r2SCAN predicts that rutile GeO2 (P42/mnm) doped with Hf on 6.25% of the Ge sites (2.2×10²¹ cm⁻³) (periodic charge-neutral doping, pristine r2SCAN lattice constants) (remark: not checked against measurements) has a mean linear lattice strain if the cell were freed of 0.721 %, a lattice strain along c if the cell were freed of 0.850 %, a lattice strain perpendicular to c if the cell were freed of 0.657 %, a linear lattice strain per dopant density of 3.22 Å³ and a calculated change in the band gap from the dopants' lattice strain alone of -0.306 eV.

r2SCAN+rVV10 gives 2H-MoTe2 (P63/mmc) with Sn on 4.17% of the Mo sites (5.4×10²⁰ cm⁻³) (bulk layered crystal, periodic array of neutral dopants, at the undoped r2SCAN+rVV10 lattice) (remark: not checked against measurements) a mean linear lattice strain if the cell were freed of 0.395 %, a lattice strain along c if the cell were freed of -0.358 %, a lattice strain perpendicular to c if the cell were freed of 0.771 %, a linear lattice strain per dopant density of 7.30 Å³ and a calculated change in the band gap from the dopants' lattice strain alone of -0.039 eV.

r2SCAN gives cubic SrTiO3 (Pm-3m) with W/(W+Ti) = 12.5% (2.1×10²¹ cm⁻³) (periodic charge-neutral doping, pristine r2SCAN lattice constants) (remark: not checked against measurements) a mean linear lattice strain if the cell were freed of 0.320 %, a linear lattice strain per dopant density of 1.53 Å³ and a calculated change in the band gap from the dopants' lattice strain alone of -0.022 eV.

r2SCAN gives F-43m InSb containing 4.5×10²⁰ cm⁻³ of B_In defects (3.12% of In sites) (r2SCAN+rVV10-optimized lattice of the undoped material, ordered uncharged dopants) (remark: not checked against measurements) a mean linear lattice strain if the cell were freed of -0.607 %, a linear lattice strain per dopant density of -13.45 Å³ and a calculated change in the band gap from the dopants' lattice strain alone of 0.111 eV.